First-principles data

| Crystal | System | Functional | Remark | Minimum bond distance r_min(Al–O) [Å] | Maximum bond distance r_max(Al–O) [Å] | d(Al–O_ads) [Å] |
|---|---|---|---|---|---|---|
| non-crystalline Al2O3 carrying 7.2 OH per nm² of surface | surface Al atom (bonded to 4 O, and to O of the adsorbate; 1.8 Å below the adsorbate-free surface's top heavy atom) beside reacted CF3COOH (split into C2F3O2 (on Al) and H (on O)), at a coverage of 0.90/nm² | r2SCAN+rVV10 | one small patch, and a learned potential made the glass; the surface is metastable, as it has a lower form; other products may be lower | 1.80 | 1.94 | 1.87 |